Simulation summary

- cesium hexafluorozirconate [No. 164]: r2SCAN shifted to the HSE06 gap direct optical absorption onset E_onset at 1 μm⁻¹ 9.27 eV, theoretical E_onset − Eg 0.05 eV, direct optical absorption onset E_onset at 10 μm⁻¹ 9.39 eV, 589 nm absorption coefficient due to k-conserving transitions 0.00 per μm, ideal solar cell efficiency η (thickness L = 0.5 μm, direct absorption) 0.0 %
- vanadium [No. 223]: r²SCAN interband imaginary permittivity ε″ at 3 eV 20, interband imaginary permittivity ε″ at 5 eV 6.8
- C6HCl6N [No. 57]: r2SCAN+rVV10 energy offset between the first and second valence bands 0.00 eV
- Au3Ag5Ba2 [No. 72]: r²SCAN Ba 5p electron count per atom (filled states) 6.0, DOS-weighted average of E − EF over occupied Ba 5p states -13.93 eV, Ag 4d electron count per atom (filled states) 9.9, DOS-weighted average of E − EF over occupied Ag 4d states -4.70 eV, Au 5d electron count per atom (filled states) 9.8, DOS-weighted average of E − EF over occupied Au 5d states -4.33 eV
- Zn9Au2Mg3 [No. 71]: r²SCAN interband imaginary permittivity ε″ at 0.5 eV 132, interband imaginary permittivity ε″ at 0.75 eV 86, interband imaginary permittivity ε″ at 1 eV 50, interband imaginary permittivity ε″ at 1.25 eV 32, interband imaginary permittivity ε″ at 1.5 eV 27, interband imaginary permittivity ε″ at 2 eV 21
- Ru3Nb2Mg [No. 123]: r²SCAN unscreened plasma frequency 2.87 eV, RMS Fermi velocity 4.38 ×10⁵ m/s, bulk resistivity × electron mean free path 29.7 ×10⁻¹⁶ Ω m², minimum plasma frequency 2.12 eV, plasma frequency along the direction where it is highest 3.18 eV, ρ0λ along the best axis 24.6 ×10⁻¹⁶ Ω m²
- langasite-type Fe3Sr3SbSi2O14: r2SCAN+U magnetization M 0.2 μB per atom
- ScBaLiSe3 [No. 63]: r²SCAN average volume per atom 25 Å³/atom
- PtSrF6 [No. 148]: r2SCAN shifted to the HSE06 gap direct optical absorption onset E_onset at 1 μm⁻¹ 5.07 eV, theoretical E_onset − Eg 0.11 eV, direct optical absorption onset E_onset at 10 μm⁻¹ 7.43 eV, 589 nm absorption coefficient due to k-conserving transitions 0.00 per μm, ideal solar cell efficiency η (thickness L = 0.5 μm, direct absorption) 0.0 %
- Cr2YGdO8 [No. 119]: r2SCAN+U hole effective density of states (Nv) at 300 K 1.5e+20 per cm³, splitting between the top valence band and the next same-spin band 0.05 eV, energy separation between the spin-up and spin-down valence-band maxima 2.19 eV
- AlAgLa2Se5 [No. 36]: r2SCAN+rVV10 enthalpy of formation -1.6 eV atom⁻¹
- Al9MnSr [No. 194]: r²SCAN mean Bader atomic volume of strontium 19.3 Å³, mean Bader atomic volume of manganese 30.6 Å³, mean Bader atomic volume of aluminum 16.7 Å³
- PdSrBaO3 [No. 12]: r2SCAN shifted to the HSE06 gap long-wavelength limit of the optical refractive index n∞ 2.19, high-frequency dielectric constant 4.78, 589 nm refractive index 2.29, optical anisotropy Δn in the long-wavelength limit 0.215, birefringence value (Δn) at λ = 589 nm 0.278, direct optical absorption onset E_onset at 1 μm⁻¹ 3.35 eV
- VCoMg14O16 [No. 47]: r2SCAN+U ⟨q_Bader⟩(Mg) 1.74 e, ⟨q_Bader⟩(Co) 1.31 e, ⟨q_Bader⟩(V) 1.46 e, ⟨q_Bader⟩(O) -1.70 e
- Ra2YWO6 [R-3m]: r2SCAN+U shifted to the HSE06 gap long-wavelength limit of the optical refractive index n∞ 2.30, high-frequency dielectric constant 5.28, 589 nm refractive index 2.01, optical anisotropy Δn in the long-wavelength limit 0.089, birefringence value (Δn) at λ = 589 nm 0.229, direct optical absorption onset E_onset at 1 μm⁻¹ 1.29 eV
- TiMgSiO5 [No. 1]: r²SCAN effective electron mass along a direction 4° from [010] 2.1 m₀, effective electron mass at 20° to the c direction 7.0 m₀, mn* at 5° to the bc-plane normal 34 m₀